Simulation summary

crystal, space group, system, functional, remark, result
"AlN (wurtzite), Mg content 16.7% and Zr content 16.7% of cation sites", -, "stress-free, one quasi-random Al32Mg8Zr8N48 cell, single domain", DFT (r2SCAN), the same calculation in r2SCAN+rVV10 missed its lab check, "d33 15.5 pm/V; d31 -5.7 pm/V; d15 -3.0 pm/V; effective piezoelectric coefficient d33,f of a clamped film along c 9.77 pm/V"
"Al,Ce-codoped polar orthorhombic (Pca2_1) ZrO₂ with Al on 6.25% and Ce on 3.12% of the cation sites and compensating vacancies on 1.56% of the O sites", -, "stress-free, one quasi-random Zr29Al2CeO63 cell, uniform polarization reversal with oxygen crossing the cation planes, through Pbcm", r2SCAN+rVV10, -, average volume per cation in the transition-state structure 32.74 Å^3; calculated band gap Eg (at the transition state) 2.0 eV
OH-terminated amorphous SiO₂ (4.1 OH nm⁻²), -, "reaction C5H9O2* + H2O → tBuCOOH + OH* at a full inhibitor layer of pivalic acid (bound by tBuCOOH + OH* → C5H9O2* + H2O; 2.8 per nm²), 1.45 nm² cell", r2SCAN+rVV10, one patch of a glass that a learned potential made; the slab has a lower form, final-state (FS) bond length of the new O–Si bond 1.62 Å
low-density non-crystalline InGaZnO₄ (mass density 4.75 g/cm³), -, "Ga atom (neighbours O at 1.73, 1.79 and 1.81 Å; nearest metal Ga at 2.96 Å; 2.45 Å from the defect) at an O vacancy (charge +2; the missing O was bonded to 1 In and 1 Ga; nearest metals In at 2.4 Å, Ga at 2.5 Å, In at 3.0 Å, Ga at 3.3 Å and Zn at 3.3 Å)", HSE06 ΔSCF on r2SCAN geometries, "not checked against measurements; a learned potential made the glass; includes a lasting rearrangement of the glass; without the cell's charged background, about 0.2 eV higher per unit of positive charge", ΔEB(Ga 2p) with respect to the pristine-film Ga average 1.19 eV
Pd_3 cluster on TiN(111) with NH at 100% of the next-layer N sites, -, unreacted with the surface, r2SCAN+rVV10, this method missed its lab check; a lower flat form between the capping groups may have been missed; an idealized termination, energy of the heaped or upright form less the flat-lying form -0.23 eV
amorphous HfOF₂ (a-HfOF₂), -, "reaction Hf(hfac)* + 3 F* → Hf vacancy + HfF3(hfac)(g) at a top Hf atom (originally bonded to 6 F), 1.39 nm² cell", ωB97M-V//r2SCAN+rVV10, not checked against measurements; a state may be metastable; one site of one small amorphous model, desorption energy of the volatile etch product 3.27 eV
α-Al2O3, R-3c, "F on O's site next to interstitial H, charge 0, C1 symmetry, local vibrational mode: the 3rd highest of 3", DFT (r2SCAN), -, fractional contribution of the defect's hydrogen atom to the kinetic energy of the mode 0.83; squared amplitude of the normalized mass-weighted eigenvector on an O atom close to the defect 0.07; angle between the c axis and the displacement of the defect H atom 53 degrees
diamond cubic silicon, "Fd3̄m, no. 227", "Asᵢ, net spin 1 μB at charge 0 and 0 μB at charge -1", DFT (r2SCAN), "other motions may carry the capture; one vibration describes it poorly; such barriers missed their lab check, and real ones can be far lower", "Marcus barrier for conduction-band electron capture by the 0 charge state 0.05 eV; Eb (Marcus), hole capture, q = -1 0.42 eV"
As in place of one Si atom 4.2 Å below the Si-terminated MnP-type RhSi(011) surface, -, axes b < a < c, rev-vdW-DF2, -, As height above the topmost atoms of the clean surface -4.21 Å; deviation of the arsenic atom from the regular lattice position 0.11 Å; nearest As–Rh separation 2.45 Å; nearest As–Si separation 2.73 Å; Bader net atomic charge Q(As) 0.14 e; largest shift in a host atom's position 0.17 Å
bare W(110) slab, -, "O atom (bonded to 3 W of the surface) of the adsorbed product of the step MoO2Cl2 → MoOCl2* + O*, coverage 0.88 per nm²", RPBE ΔSCF on r2SCAN+rVV10 geometries, not checked against measurements; the product may have lower forms, "chemical shift of the oxygen 1s binding energy relative to oxygen bonded to molybdenum in MoO₂Cl₂ vapour, corrected by adding the work function of the adsorbate-free surface -3.01 eV"
CH₂-bridged OSG (SiCOH) with CH₂ at 25% of the bridging sites (modeled as Si₃₂C₁₆O₄₈H₃₂), -, "reaction Si-C + H2 → Si-H + H-C of one molecule with one Si-C bond, at one 1.87 Å bond picked as typical, with the attacked Si bonded to 1 O and 3 C, and the leaving C to 2 H and 2 Si at angles of 109°, 110° and 116° to the bond", PBE0-D3(BJ) on r2SCAN+rVV10 geometries, the same calculation in r2SCAN+rVV10 missed its lab check on reaction energies; the glass is a bond-switching model, "reaction energy ΔE referenced to the isolated molecule and the bare glass, negative if favorable 0.36 eV"
a free-standing (110) film of 8 cation layers cut from polar orthorhombic (Pca21) Hf0.5Zr0.5O2, -, "polar axis c, Hf and Zr in alternate planes, with 1 HF taken up on each face per 37 Å² cell", LDA on r2SCAN+rVV10 geometries, not checked against measurements, "surface energy γ (mean of both faces, relative to the crystal and free HF at 0 K) 0.6 J/m²; energy measured from the monoclinic (P21/c) bulk and a reservoir of free HF at 0 K 203.2 meV per cation; parent bulk phase energy with the monoclinic (P21/c) bulk set to zero 43.9 meV per cation; average adsorption energy E_ads per HF molecule, referenced to the clean slab (negative if favourable) -2.824 eV"
Ga adatom on free-standing DV-graphene, -, -, RPBE on r2SCAN+rVV10 geometries, not checked against measurements; a trap on the path costs more to leave; leaving the opening costs more, through-sheet diffusion barrier from where the atom lands 0.64 eV
added Na atom in a-TeO₂, -, "charge +1, mean over cells", HSE06 on r2SCAN geometries, not checked against measurements; a learned potential made the glass, diffusion barrier for 10 Å of travel starting at the global-minimum site 1.21 eV
gaseous Ir(CO)(N2), -, name: carbonyl(dinitrogen)iridium, ωB97M-V//ωB97X-D3(BJ), "not checked against measurements; unsure, as CCSD(T) disagrees; includes a large, rough spin-orbit shift", electron affinity at the fixed neutral geometry 0.81 eV; adiabatic electron affinity EA_ad 1.07 eV; vertical detachment energy of the anion 1.59 eV
Cl substituting for Rh at the Σ5 (310)[001] symmetric tilt grain boundary in CsCl-type RhAl, -, "substituting on the most open Rh site, one solute atom per 0.84 nm²", DFT (r2SCAN), not checked against measurements; the solute relaxes over 1 Å off that site, impurity segregation energy with respect to a substitutional lattice site in bulk RhAl (negative if bound) -1.96 eV
[NbO(C₄H₄O₆)(OH)₂]⁻ in aqueous solution, -, "distorted octahedral, singlet, ligand bound by 1 alcohol OH and 2 carboxyl O, protonated at alcohol O and coordinated alcohol O; ligand, in any protonation state: L-tartrate", ωB97M-V/SMD//B3LYP-D4 with no outer waters, -, HOMO energy -10.098 eV; E_LUMO (possibly a diffuse state) 0.663 eV; ΔG_solv (implicit solvent) -300.9 kJ/mol; μ (center-of-mass origin) 12.26 D
amorphous InGaZnO_x (In/Ga/Zn molar ratio 2/2/1), -, "Ga atom (with a share of the trapped electrons; neighbours O at 1.87, 1.89 and 1.90 Å; nearest metal In at 2.57 Å; 3.64 Å from the defect) at interstitial H (charge -1; as a hydroxyl; nearest metals Ga at 2.3 Å, In at 2.7 Å, Ga at 2.9 Å, In at 2.9 Å and Ga at 2.9 Å)", r2SCAN ΔSCF, "not checked against measurements; a learned potential made the glass; metals trap two of the electrons, and in HSE06 such forms are almost never as stable as charge +1; without the cell's charged background, about 0.2 eV higher per unit of positive charge", ΔEB(Ga 2p) with respect to the pristine-film Ga average -0.65 eV
reactant complex of the gas-phase protolysis Ir(EtCp)(cod) + CH3OH → Ir(CH3O)(cod) + EtCpH, -, "singlet; EtCpH: 1-ethylcyclopentadiene, cod: 1,5-cyclooctadiene", ωB97X-D3(BJ), -, H–C distance (bond formed in the reaction) 2.90 Å; Mayer bond order (MBO) of the H–C bond created during the reaction 0.00
zirconium tin carbide MAX phase, "P6₃/mmc, no. 194", -, r2SCAN + Boltzmann transport with electron-phonon scattering, this method missed its lab check, "electrical resistivity due to phonon scattering at 295 K, current along a 14.4 μΩ-cm; electron-phonon resistivity at 295 K along [001] 29.7 μΩ-cm; 295 K lattice-scattering resistivity ρph (harmonic mean over the three principal axes) 17.4 μΩ-cm; phonon-limited electron mean free path at 295 K, calculated as ρλ divided by the phonon-limited resistivity 8.39 nm"
Σ13 (320)[001] symmetric tilt grain boundary in rutile SnO2, -, -, hybrid DFT (HSE06), not checked against measurements; may depend on the cell's size, grain boundary energy per unit area 1.783 J/m²
wurtzite Al0.75Sc0.25N with O on 6.25% of the anion sites and compensating vacancies on 2.08% of the cation sites, -, "stress-free, one quasi-random Al35Sc12N45O3 cell, uniform polarization reversal through the layered hexagonal structure", DFT-LDA, not checked against measurements, switching barrier Eb 86.4 meV per formula unit; total energy change on polarization reversal with the dopant configuration frozen 9.3 meV per formula unit
gas-phase dissociative ionization e⁻ + GeMe2F → GeMeF + CH3⁺ + 2 e⁻, -, -, ωB97M-V//ωB97X-D3(BJ), not checked against measurements, 0 K thermochemical limit for the reaction 11.32 eV
Si (Fd-3m) with Sb on 3.12% of the Si sites (1.5×10²¹ cm⁻³), -, "periodic array of neutral dopants, at the undoped r2SCAN lattice, no spin-orbit coupling", HSE06 on r2SCAN geometries, not checked against measurements, Fermi energy above the conduction band edge for jellium doping of the pure host to the same electron density 0.363 eV
cyclo[CH(SiI2)CHCHCHCH] adsorbed on Si-terminated IrSi(011) (axes b < a < c), -, -, optB88-vdW//rev-vdW-DF2, "the same calculation in rev-vdW-DF2 missed its lab check; some starts fell apart, so it may be short-lived", "E_f (vs. HI(g), SiH₄(g), CH₄(g), H₂(g)) 1.26 eV"
gaseous PS, -, name: phosphorus monosulfide, ωB97M-V//ωB97X-D3(BJ), -, E(cation//cation) − E(cation//neutral) -0.11 eV; energy change of the anion on relaxation from the neutral geometry -0.17 eV
surface step MoI* + H* → Mo* + HI* over Si-terminated MoSi₂(112) (tetragonal phase), -, -, harmonic transition-state theory on optB88-vdW//rev-vdW-DF2, the same calculation in rev-vdW-DF2 missed its lab check on barriers, "common logarithm of the rate constant of the forward reaction in s⁻¹ per site, at 200 °C and unit coverages -13.7; common logarithm of the rate constant of the forward reaction in s⁻¹ per site, at 300 °C and unit coverages -9.1; common logarithm of the rate constant of the forward reaction in s⁻¹ per site, at 400 °C and unit coverages -5.8; log10 of the reverse reaction rate per site in s⁻¹ at unit coverages and 300 °C 12.1"
AlF on the Al/Ni-terminated (110) surface of NiAl, -, -, optB88-vdW//rev-vdW-DF2, the same calculation in rev-vdW-DF2 missed its lab check on binding energies, "ΔG of adsorption at 200 °C and a pressure of 10 Pa, harmonic adsorbate model -0.92 eV; ΔG of adsorption at 300 °C and a pressure of 10 Pa, harmonic adsorbate model -0.69 eV; ΔG of adsorption at 400 °C and a pressure of 10 Pa, harmonic adsorbate model -0.46 eV"
the gas-phase reaction TiCp2Et2 → TiCp2HEt + C2H4, -, -, transition-state theory on ωB97M(2)//PBE0-D3(BJ), not checked against measurements, log10[k∞(200 °C)/s⁻¹] -1.4; log10[k∞(300 °C)/s⁻¹] 1.1; log10[k∞(400 °C)/s⁻¹] 2.9
hydrogen–iodine neutral-atom pair in isolation, -, "lowest electronic state found, relative to the separate atoms", scalar-relativistic PBE0, not checked against measurements, two-body interaction energy at 1.2 Å separation 0.000 eV; two-body interaction energy at 1.3 Å separation -1.770 eV
PtSi, Pnma, "randomly placed Pt atoms on Si sites, 3.0 per 100 lattice sites, or 6% of the Si sites", DFT (PBEsol), the perfect host distorts too, density 13.0 g/cm^3; ΔV/V0 vs. the defect-free crystal with equal site count (uncertainty ≥ 0.5 percentage points) 0.1 %
gas-phase ion-pair formation e⁻ + GeH3(OMe) → GeH2(OMe)⁺ + H⁻ + e⁻, -, -, B2GP-PLYP-D3(BJ)//ωB97X-D3(BJ), not checked against measurements, 0 K thermochemical limit for the reaction 10.14 eV